A neutral tin antisite on the calcium site (SnCa) (8-fold site) in Ca₂SnS₄ (Ama2) (28 atoms per supercell, pure elements as reference) was studied in hybrid DFT (HSE06), where its ΔE_f equals 4.0 eV.

A neutral palladium antisite on the nickel site (PdNi) in ScPdNi₄ (F-43m) (simulation box of 24 atoms) was studied in DFT (PBEsol), where its near-Fermi-level density of states (DOS, window half-width ≈ 0.4 eV) equals 1.230 states/eV per atom.